Compound & Symmetry & Method & Logarithmic volume derivative of the magnetic moment & B [GPa] \\
\hline
LaIn$_2$ & Imma & DFT (r2SCAN) & 0.27 & 56.7 \\
EuPdPb2 & Cmcm & DFT (r2SCAN) & 0.04 & 56.6 \\
Zr$_3$Mn$_2$Ga & P4/mmm & DFT (r2SCAN) & 0.82 & 94.2 \\
MnAsS & Pmn2$_1$ & DFT (r2SCAN) & 0.69 & 62.6 \\
Fe$_3$RhPd$_2$ & Cmmm & DFT (r2SCAN) & 0.35 & 186 \\
Ba$_2$LuO$_4$ & I4/mmm & DFT (r2SCAN) & 0.21 & 95.8 \\
MnNi$_2$PdN & P4/mmm & DFT (r2SCAN) & 0.70 & 195 \\
LaCoGa$_2$ & Cmmm & DFT (r2SCAN) & 1.59 & 83.9 \\